Computed values

DFT (PBEsol) predicts that the band of the O-H stretch of weakly hydrogen-bonded OH bonded to Si (one mode per cell) at the reacting site before the step O-SiH2I* + H2O → O-SiH2(OH)* + HI (earlier: SiH2I2 binds at O-H and loses I as HI) on (101)-oriented alpha-cristobalite SiO2 with 4.9 Q3 Si-OH surface sites per nm² (supercell cross-section 1.6 nm²) (remark: such values missed their lab check in r2SCAN+rVV10) has a harmonic wavenumber of 3508 cm⁻¹.